Calculated properties

DFT-HSE06 predicts that Zr₄AuIn₃ (space group #123) has a DOS within ~0.2 eV of EF of 0.497 states/eV per atom.
PET-MAD-S 1.6 (machine-learned potential) gives baddeleyite-type TiO2 (space group P21/c) (+3% biaxial strain in the (001) plane, other dimensions held) a strain energy Es of 15.49 meV/atom and an average in-plane stress (tensile positive) of 7.338 GPa.
DFT-r2SCAN gives B19 TiPt (applied [100]–[010] shear of +1.12%) a DOS within ~0.2 eV of EF of 0.865 states/eV per atom, an avg. Fermi velocity vF of 3.686 10⁵ m/s, a strain energy Es of 0.441 meV/atom and a τ of 0.806 GPa.
PET-MAD-S 1.6 (machine-learned potential) predicts that Zn₄SiGeO₈ (space group #216) has an atomic volume of 10.0 Å³ per atom.